Task: estimate the rMS-RPBEl result for a sheet of ordered SnSe0.5Te0.5 (lattice fixed to that of Ge2SeTe).
Answer: work function φ 3.10 eV

Q: What does GGA-PBEsol give for a sheet of WMo2ReS8?
A: The work function φ is 4.07 eV.

Task: estimate the r²SCAN result for a sheet of WReSeS3 (uniaxial strain ε_xx = +2%, x ∥ shortest lattice vector) (remark: doubtful).
Answer: work function φ 4.09 eV

Task: estimate the r2SCAN+rVV10 result for a sheet of ordered Hf0.5Zr0.5STe (uniaxial strain of +0.5% in the sheet plane, transverse to the shortest primitive vector) (remark: doubtful).
Answer: work function φ 5.08 eV

Q: What does r²SCAN give for a sheet of AmOBr (remark: doubtful)?
A: The work function φ is 5.67 eV.

Task: estimate the r²SCAN result for a sheet of MoTe2 (molybdenum ditelluride).
Answer: work function φ 4.69 eV

Q: What does r2SCAN+rVV10 give for a sheet of ordered NbSSe0.5Te0.5 (remark: doubtful)?
A: The work function φ is 5.87 eV.

Q: What does LDA give for a sheet of AgF (silver fluoride) (ε_biax = +2% in plane)?
A: The work function φ is 7.61 eV.

Task: estimate the rev-vdW-DF2 result for a sheet of TaS2 (tantalum disulfide).
Answer: work function φ 5.25 eV

Task: estimate the r²SCAN result for a sheet of AgSbGa2S5 (ε_biax = -1% in plane) (remark: doubtful).
Answer: work function φ 3.78 eV

Q: What does GGA-PBEsol give for a sheet of TiSn2Se6 (ε_biax = +1% in plane)?
A: The work function φ is 5.76 eV.

Q: What does LDA give for a sheet of FeCoPI (remark: doubtful)?
A: The work function φ is 3.22 eV.

Task: estimate the rev-vdW-DF2 result for a sheet of SnSeTe.
Answer: work function φ 5.57 eV

Task: estimate the r²SCAN result for a sheet of Re2MoS6.
Answer: work function φ 4.19 eV

Q: What does r²SCAN give for a sheet of ZrSnTeS3 (remark: doubtful)?
A: The work function φ is 5.70 eV.

Task: estimate the v2-sregTM result for a sheet of MoSn3Se8 (remark: not the ground state).
Answer: work function φ 5.68 eV

Task: estimate the LDA result for a sheet of PdNb2S6.
Answer: work function φ 5.91 eV

Q: What does GGA-PBEsol give for a sheet of W3ZrS7Se (remark: doubtful)?
A: The work function φ is 5.69 eV.

Q: What does SOGGA give for a sheet of GeSeTe (ε_biax = -0.5% in plane) (remark: doubtful)?
A: The work function φ is 4.93 eV.

Q: What does WC give for a sheet of NbS2 (niobium disulfide) (ΔL/L_0 = +2% along the in-plane direction orthogonal to a shortest lattice vector, other dimensions clamped)?
A: The work function φ is 5.29 eV.

Q: What does LDA give for a sheet of ordered Hf0.25Zr0.25Ti0.5Se2 (uniaxial strain of +0.5% in the sheet plane, transverse to the shortest primitive vector)?
A: The work function φ is 5.57 eV.

Q: What does r2SCAN+rVV10 give for a sheet of PdNb2Te6?
A: The work function φ is 4.87 eV.

Q: What does HSE give for a sheet of NbMoS4?
A: The work function φ is 6.28 eV.

Q: What does GGA-PBEsol give for a sheet of MoReS4 (ε_biax = +3% in plane)?
A: The work function φ is 4.45 eV.

Q: What does GGA-PBEsol give for a sheet of VBr3 (vanadium(III) bromide) (lattice fixed to that of VCl3)?
A: The work function φ is 5.21 eV.

Task: estimate the optB86b-vdW result for a sheet of WMoTe4.
Answer: work function φ 4.71 eV

Task: estimate the r²SCAN result for a sheet of GeInGaTe4 (remark: doubtful).
Answer: work function φ 5.27 eV

Task: estimate the r²SCAN result for a sheet of WSO6 (remark: doubtful).
Answer: work function φ 9.57 eV

Task: estimate the optB88-vdW result for a sheet of TaSSe (remark: doubtful).
Answer: work function φ 6.00 eV

Q: What does r²SCAN give for a sheet of WReS4 (remark: doubtful)?
A: The work function φ is 4.20 eV.

Q: What does r²SCAN give for a sheet of TiReSe4?
A: The work function φ is 5.44 eV.

Q: What does GGA-PBEsol give for a sheet of NbSeTe (remark: doubtful)?
A: The work function φ is 5.08 eV.